PET-MAD-S 1.6 (machine-learned potential) run on chalcopyrite AgGaS2 finished: formation energy = -0.66 eV/atom [experiment: formation enthalpy = -302.8 kJ/mol (298 K, EMF)]
AM05 run on Sr2OTe in P4/nmm (remark: doubtful: it includes the strain energy of another functional's geometry) finished: formation energy = -2.21 eV/atom
r2SCAN+rVV10 run on TiVB2 in Amm2, 1 + 1 superlattice (remark: doubtful: it includes the strain energy of another functional's geometry) finished: formation energy = -0.90 eV/atom
mBEEF run on CoSiGe in P4/nbm, 2 + 2 superlattice (remark: doubtful: it includes the strain energy of another functional's geometry) finished: formation energy = -0.16 eV/atom
PBEsol run on Nb2V2PdIn in Cmmm, 1 + 1 superlattice finished: formation energy = -0.11 eV/atom
HSE06+D3(BJ) run on TaNbS4 in P-6m2, #187, m/n superlattice, m = 3, n = 3 finished: formation energy = -1.28 eV/atom
SevenNet-0 (machine-learned potential) run on Hf4MnFeIr2 in P4/mmm, #123, m/n superlattice, m = 1, n = 1 finished: formation energy = -0.68 eV/atom
RPA@r2SCAN run on Hf2C in P-3m1, #164 finished: formation energy = -0.68 eV/atom
optB88-vdW run on NiCuSn4 in P4/mmm, #123 (remark: doubtful: it includes the strain energy of another functional's geometry) finished: formation energy = 0.06 eV/atom
PBEsol run on AgAuAl2S4 in P3m1, 1 + 1 superlattice finished: formation energy = -0.67 eV/atom
WC run on MgZnSi in P42/mmc, 1 + 1 superlattice (remark: doubtful: it includes the strain energy of another functional's geometry) finished: formation energy = 0.00 eV/atom
RPA@r2SCAN run on CaSn2S3 in P-3m1 finished: formation energy = -1.12 eV/atom
PBEsol run on Cu3In in Pm-3m, #221 finished: formation energy = 0.03 eV/atom
PBEsol+SOC run on TaNbGa in I4mm (remark: doubtful: it includes the strain energy of another functional's geometry) finished: formation energy = -0.18 eV/atom
PET-OMat-S (machine-learned potential) run on Nb2Cd3Ir3 in R-3m, 2 + 2 superlattice finished: formation energy = -0.06 eV/atom
revTPSS run on Zn2C3 in C2/m, #12 (remark: doubtful: it includes the strain energy of another functional's geometry) finished: formation energy = 0.61 eV/atom
r2SCAN run on Cs2Cd2PSb in P4mm, #99 finished: formation energy = -0.46 eV/atom
r2SCAN-L run on Pt2InGaSi2 in P2_1/m, #11, m/n superlattice, m = 2, n = 2 (remark: doubtful: it includes the strain energy of another functional's geometry) finished: formation energy = -0.42 eV/atom
r2SCAN run on Fe2Pt3Ni in P4/mmm finished: formation energy = -0.27 eV/atom
SCAN run on LaPdGa2Ge in Imm2 (remark: doubtful: it includes the strain energy of another functional's geometry) finished: formation energy = -0.81 eV/atom
PBEsol run on V6AlGa in Pm-3, #200, m/n superlattice, m = 1, n = 1 finished: formation energy = -0.16 eV/atom
PET-OMat-S (machine-learned potential) run on Y2Co3Ru3Ni4 in P6/mmm, #191, m/n superlattice, m = 2, n = 2 finished: formation energy = -0.13 eV/atom
PET-OMat-S (machine-learned potential) run on Ni6SnSb in P-6m2, 1 + 1 superlattice finished: formation energy = -0.16 eV/atom
PET-OMat-S (machine-learned potential) run on Zr6PtPd in Pm-3, #200 finished: formation energy = -0.43 eV/atom
PBEsol run on CsRbHfF4Br2 in P2/m, #10, m/n superlattice, m = 2, n = 2 finished: formation energy = -2.87 eV/atom
PET-OMat-S (machine-learned potential) run on FeNiZn4CdAg in Pmm2, #25, m/n superlattice, m = 2, n = 2 finished: formation energy = 0.04 eV/atom
LDA run on Rb2ZrI6 in Fm-3m, #225 (remark: doubtful: it includes the strain energy of another functional's geometry) finished: formation energy = -1.52 eV/atom
SevenNet-l3i5 (machine-learned potential) run on LuKF4 in P4/mmm, #123 finished: formation energy = -3.76 eV/atom
PBEsol run on Mg2CoRhGa3 in Cm, #8, m/n superlattice, m = 1, n = 1 finished: formation energy = -0.39 eV/atom
rSCAN run on Li2Nb2FeRuPb2 in P-4m2, #115, m/n superlattice, m = 1, n = 1 (remark: doubtful: it includes the strain energy of another functional's geometry) finished: formation energy = -0.01 eV/atom
PET-OMAD-S (machine-learned potential) run on CuInBr4 in I-4, #82 finished: formation energy = -0.73 eV/atom
mBEEF run on CoSi2 in I4/mcm, #140 (remark: doubtful: it includes the strain energy of another functional's geometry) finished: formation energy = -0.27 eV/atom [experiment: CoSi2 (Fm-3m): formation enthalpy = -24.6 kcal/mol (298 K)]